Simulation summary

vdW-DF2 run on Rh8Ti, thin film exposing the (110) face, about 11 Å thick ({100} on the underlying cubic axes) finished: work function = 4.9 eV
vdW-DF3-opt2 run on Ti6CoSe2 (space group P-62m), (10-10) surface, 5.9 Å film finished: work function = 4.0 eV
HSE03 run on Al2Ru3Ti, thin film exposing the (010) face, about 13 Å thick ({110} on the underlying cubic axes), with Ge for the outermost Al (remark: doubtful) finished: work function = 4.6 eV
DFT (PBEsol) run on Si2Se, Se_Si (q = 0) defect (next to 2 Se and 2 Si) in a sheet, 24-atom cell (remark: doubtful) finished: work function = 4.7 eV